Computed values

| Compound | Symmetry | Functional | Result |
|---|---|---|---|
| Cu2YSr | P4/mmm, tetragonal | r²SCAN | real part of the dielectric constant at a wavelength of 633 nm 0.24; optical dielectric constant (imaginary part, 633 nm) 7.2 |
| Pd4NbMg | C2/m, monoclinic | r²SCAN | single-crystal elastic constant C11 278 GPa; single-crystal elastic constant C12 93.7 GPa; single-crystal elastic constant C13 122 GPa; single-crystal elastic constant C22 246 GPa; single-crystal elastic constant C23 125 GPa; single-crystal elastic constant C33 246 GPa |
| Rb5PtAs2 | P63/mmc | r2SCAN+rVV10 | plasma frequency 0.55 eV; RMS Fermi velocity 1.42 ×10⁵ m/s; ρλ 239 ×10⁻¹⁶ Ω m²; minimum plasma frequency 0.23 eV; maximum plasma frequency 0.66 eV; ρλ along the most favorable axis 170 ×10⁻¹⁶ Ω m² |
| PbP2O7 | P21 | r²SCAN | electron mass in a direction 21° away from the perpendicular to the b–c plane 0.54 m_0; electron effective mass along b 0.58 m_0; conduction-band effective mass at 6° from [10−1] 1.3 m_0 |